Simulation summary

RPBE//rev-vdW-DF2 predicts that an adlayer of SiF on Mo(110) (1.12 nm² cell) has an adlayer formation energy per adsorbate at 0.9 nm⁻², from HF(g), SiH₄(g) and H₂(g) of -2.26 eV, an adlayer formation energy per adsorbate at 3.6 nm⁻², from HF(g), SiH₄(g) and H₂(g) of -2.30 eV, an adlayer formation energy per adsorbate at 7.1 nm⁻², from HF(g), SiH₄(g) and H₂(g) of -2.22 eV, an adlayer formation energy per adsorbate at 8.9 nm⁻², from HF(g), SiH₄(g) and H₂(g) of -2.06 eV, an adlayer formation energy per adsorbate at 10.7 nm⁻², from HF(g), SiH₄(g) and H₂(g) of -1.91 eV and an adlayer formation energy per adsorbate at 12.5 nm⁻², from HF(g), SiH₄(g) and H₂(g) of -1.65 eV.